Calculated properties

Co4Fe5Ge (space group R-3m) by r2SCAN meta-GGA -> maximum local moment m_max 2.98 μ_B, net magnetization 2.04 T, abs((N_↑ − N_↓)/(N_↑ + N_↓)) at E_F 41 %, energetic preference for ferromagnetism over the lowest-lying alternative ordering 51 meV per magnetic atom
Tc2MoZn2N6 (space group Cm) by r2SCAN meta-GGA -> modulus of elasticity in shear 90.7 GPa, elastic modulus 240 GPa
TiNi2BaO6 (space group Cmc2_1) by r2SCAN+U -> enthalpy of formation -2.1 eV atom⁻¹
RhTaHf3 (space group I4mm) by DFT (PBEsol) -> magnetization M 0.0 μ_B/atom
Ga3AgY4 (space group C2/m) by r2SCAN meta-GGA -> mass per unit volume 5.77 g/cc, formation energy with respect to competing phases 21 meV atom⁻¹, energy of cohesion 4.12 eV atom⁻¹, DOS at the Fermi level 0.44 per eV per atom
BiNi2Mg (space group P-3) by r2SCAN+rVV10 (remark: the magnetic order is undecided) -> maximum local moment m_max 0.74 μ_B, net magnetization 0.13 T, abs((N_↑ − N_↓)/(N_↑ + N_↓)) at E_F 29 %, energetic preference for ferromagnetism over the lowest-lying alternative ordering 0.0 meV per magnetic atom
K2NiO3 (space group C2/c) by r2SCAN meta-GGA -> ε_p of occupied O states -2.52 eV
Zr6Co2C5N (space group Pmmm) by DFT (PBEsol) -> modulus of elasticity in shear 141 GPa, elastic modulus 349 GPa
Ca3GeS (space group Cmcm) by r2SCAN+rVV10 -> enthalpy of formation -1.3 eV atom⁻¹
triclinic perovskite NiBiO3 by r2SCAN+U+rVV10 -> mass per unit volume 9.00 g/cc
ordered CaMg0.5Cd0.5AsI (space group P3m1) by HSE06 hybrid DFT -> average volume per atom 32 Å³/atom
Ba2NiAs2 (space group P21/c) by r2SCAN meta-GGA -> mass per unit volume 5.43 g/cc, formation energy with respect to competing phases 33 meV atom⁻¹, energy of cohesion 3.93 eV atom⁻¹, DOS at the Fermi level 0.25 per eV per atom
SrGePN3 (space group P2_12_12_1) by r2SCAN meta-GGA -> computed energy band gap 2.2 eV
Fe4TaSi (space group Cmc2_1) by r2SCAN meta-GGA -> magnetization M 1.4 μ_B/atom
BaSb2Te4 (space group P2_1/c) by HSEsol -> computed energy band gap 0.8 eV
FeNaO3 (space group R-3) by r2SCAN meta-GGA -> maximum local moment m_max 2.31 μ_B, net magnetization 0.00 T, energetic preference for ferromagnetism over the lowest-lying alternative ordering -101 meV per magnetic atom